At the HSE06 on r2SCAN geometries level, a Zn atom (bonded to 4 O; 3.63 Å from the defect) at interstitial H (charge -1; as H on metal; nearest metals Zn at 1.7 Å, Zn at 1.8 Å, Zn at 1.9 Å, Zn at 2.6 Å and Zn at 3.3 Å) in a-GaZnO (Ga:Zn = 1:2) (remark: such values missed their lab check; a learned potential made the glass; usually not the lowest form at this charge; the sign means little, as η is near 1) shows a quadrupole coupling C_Q of ⁶⁷Zn of -20.3 MHz.

At the LAK on r2SCAN geometries level, a Zn atom (bonded to 4 O; 3.44 Å from the defect) at interstitial H (charge +1; as a hydroxyl; nearest metals Ga at 2.5 Å, In at 2.5 Å, Ga at 2.8 Å, Zn at 2.9 Å and In at 2.9 Å) in non-crystalline In–Ga–Zn oxide with [In]:[Ga]:[Zn] = 2:1:3 (remark: such values missed their lab check; a learned potential made the glass) shows a quadrupole coupling C_Q of ⁶⁷Zn of 24.4 MHz.

According to r2SCAN meta-GGA, a Zn atom (bonded to 4 O; 2.71 Å from the defect) at an O vacancy (charge +2; the missing O was bonded to 5 Zn; nearest metals Zn at 2.3 Å, Zn at 2.3 Å, Zn at 2.4 Å, Zn at 2.6 Å and Zn at 2.7 Å) in amorphous Ga-Zn oxide (Ga:Zn = 1:5) (remark: such values missed their lab check; a learned potential made the glass; includes a lasting rearrangement of the glass) has a quadrupole coupling C_Q of ⁶⁷Zn of 30.8 MHz and a field-gradient asymmetry η of 0.16.

According to LAK on r2SCAN geometries, a Zn atom (neighbours O at 1.92, 1.98 and 2.00 Å; H at 1.60 Å; nearest metal Zn at 2.69 Å; 1.6 Å from the defect) at an O vacancy holding one H (charge -1; as H on metal; the missing O was bonded to 1 In and 3 Zn; nearest metals Zn at 1.9 Å, Zn at 2.1 Å, In at 2.3 Å, Zn at 2.4 Å and Zn at 2.8 Å) in amorphous In-Zn oxide (In:Zn = 1:2) (remark: such values missed their lab check; a learned potential made the glass; it may ionize in a larger cell; metals trap two of the electrons, and in HSE06 such forms are almost never as stable as charge +1) has a quadrupole coupling C_Q of ⁶⁷Zn of 18.1 MHz and a field-gradient asymmetry η of 0.64.

According to LAK on r2SCAN geometries, a Zn atom (bonded to 4 O; 3.18 Å from the defect) at an O vacancy (charge 0; the missing O was bonded to 1 In and 3 Zn; nearest metals Zn at 1.7 Å, Zn at 1.9 Å, Zn at 2.0 Å, In at 2.6 Å and Zn at 3.1 Å) in amorphous In-Zn oxide (In:Zn = 1:5) (remark: such values missed their lab check; a learned potential made the glass; it may ionize in a larger cell; the sign means little, as η is near 1) has a quadrupole coupling C_Q of ⁶⁷Zn of -11.0 MHz.

At the LAK on r2SCAN geometries level, a Zn atom (bonded to 4 O; 2.85 Å from the defect) at an O vacancy holding two H (charge +2; as one H on metal and a hydroxyl; the missing O was bonded to 1 In, 1 Ga and 2 Zn; nearest metals Zn at 2.0 Å, Zn at 2.0 Å, In at 2.2 Å, Ga at 2.4 Å and Zn at 3.4 Å) in non-crystalline In–Ga–Zn oxide with [In]:[Ga]:[Zn] = 1:1:2 (remark: such values missed their lab check; a learned potential made the glass) shows a quadrupole coupling C_Q of ⁶⁷Zn of 31.3 MHz.

According to LAK on r2SCAN geometries, a Zn atom (bonded to 3 O and 1 H; to 4 O without the defect; 1.72 Å from the defect) at an O vacancy holding one H (charge -1; as H on metal; the missing O was bonded to 2 Ga and 1 Zn; nearest metals Ga at 1.2 Å, Ga at 1.8 Å, Zn at 2.1 Å, Ga at 3.4 Å and Ga at 3.7 Å) in a-GaZnO (Ga:Zn = 1:1) (remark: such values missed their lab check; a learned potential made the glass; metals trap two of the electrons) has a quadrupole coupling C_Q of ⁶⁷Zn of 16.0 MHz.

According to HSE06 on r2SCAN geometries, a Zn atom (bonded to 4 O; 2.59 Å from the defect) at interstitial H (charge -1; as a hydroxyl; nearest metals Ga at 2.4 Å, Zn at 2.5 Å, Zn at 2.6 Å, Zn at 2.6 Å and Ga at 2.7 Å) in a-GaZnO (Ga:Zn = 2:1) (remark: such values missed their lab check; a learned potential made the glass; metals trap two of the electrons; includes a lasting rearrangement of the glass) has a quadrupole coupling C_Q of ⁶⁷Zn of -16.3 MHz.

At the r2SCAN with semicore states level, a Zn atom (bonded to 4 O at 1.92 to 2.13 Å) in amorphous Ga-Zn oxide (Ga:Zn = 5:1) (defect-free, quenched sample 6) (remark: such values missed their lab check; a learned potential made the glass) shows a quadrupole coupling C_Q of ⁶⁷Zn of 24.5 MHz.

At the r2SCAN meta-GGA level, a Zn atom (bonded to 3 O; to 4 O without the defect; 1.55 Å from the defect) at an O vacancy with one H 3.6 Å away (charge -1; as H on metal; the missing O was bonded to 4 Zn; the metals nearest to the vacant site are Zn at 1.6 Å, In at 1.6 Å, Zn at 1.9 Å, Zn at 3.3 Å and Zn at 3.5 Å) in amorphous In-Ga-Zn oxide (In:Ga:Zn = 1:3:6) (remark: such values missed their lab check; a learned potential made the glass; metals trap two of the electrons, and in HSE06 such forms are almost never as stable as charge +1) shows a quadrupole coupling C_Q of ⁶⁷Zn of -25.4 MHz and a field-gradient asymmetry η of 0.74.